DFT results

Ca₂IrSn₂ (C2/m, #12)
functional: DFT-r2SCAN
ε_2 at 0.5 eV excluding the intraband (Drude) term: 34
ε_2 at 0.75 eV excluding the intraband (Drude) term: 23
ε_2 at 1 eV excluding the intraband (Drude) term: 20
ε_2 at 1.25 eV excluding the intraband (Drude) term: 15
ε_2 at 1.5 eV excluding the intraband (Drude) term: 14
ε_2 at 2 eV excluding the intraband (Drude) term: 12

YNiZn₄ (P6̄m2, #187)
functional: DFT-r2SCAN
width of the photon-energy range with hyperbolic dispersion: 0.00 eV
interband ε_2 averaged over 800–2500 nm: 34

LiCe2N3 (Immm)
functional: DFT-r2SCAN
mean Bader effective charge Q_B of Li: 0.89 e
mean Bader effective charge Q_B of Ce: 2.01 e
mean Bader effective charge Q_B of N: -1.63 e

BiTaO4 (C2/c)
functional: DFT-r2SCAN
hole effective mass at 8° from the normal to the bc plane: 0.65 m_0
hole effective mass along b: 1.3 m_0
m* of holes at 8° from the c-axis: 11 m_0

Ra₂AlCmO₅ (P2₁/m, #11)
functional: DFT-r2SCAN
conduction-band density-of-states effective mass: 0.38 m_0
conduction-band effective DOS at 300 K: 5.8e+18 per cm³
CB1–CB2 separation within the CBM spin channel: 1.04 eV
hole effective mass m_h*: 9.4 m_0
m*_DOS,h: 8.8 m_0
N_v at 300 K: 6.5e+20 per cm³

Ba2Cu2AlF12 (P-1)
functional: DFT-r2SCAN
computed energy band gap: 0.2 eV

La6Bi2SbSe3 (C2/m)
functional: r2SCAN+rVV10
stiffness matrix element C44: 67.4 GPa
stiffness matrix element C55: 27.1 GPa
stiffness matrix element C66: 24.5 GPa
stiffness matrix element C15: 20.2 GPa
stiffness matrix element C25: -10.8 GPa
stiffness matrix element C35: -8.1 GPa

C₁₄H₁₂O₅S (P1̄, #2)
functional: r2SCAN+rVV10
hull distance: 269 meV per atom
atomization energy per atom: 5.04 eV atom⁻¹
density ρ: 1.54 g/cm³

LaCuAl (P21/c)
functional: DFT-r2SCAN
computed energy band gap: 0.0 eV

ScPSe₄ (C2/m, #12)
functional: r2SCAN+rVV10
electron effective mass m* (in-plane): 0.51 m_0
conduction-band density-of-states effective mass: 0.96 m_0
conduction-band effective DOS at 300 K: 2.4e+19 per cm³
E_CB2 − E_CB1: 0.13 eV
hole effective mass m_h*: 1.6 m_0
m_h* (∥ layers): 1.3 m_0

Mn(SO₄)₂·2H₂O (P1̄, #2)
functional: r2SCAN+U+rVV10 shifted to the HSE06 gap
long-wavelength limit of the optical refractive index n_∞: 1.88
high-frequency dielectric constant: 3.55
real part of the complex refractive index at 589 nm: 1.98
long-wavelength Δn: 0.249
589 nm birefringence: 0.353
Abbe coefficient: 9.7

RhPdZn6 (Fmmm)
functional: DFT-r2SCAN
R at λ = 450 nm: 56 %
R at λ = 550 nm: 66 %
R at λ = 633 nm: 71 %
R at λ = 650 nm: 72 %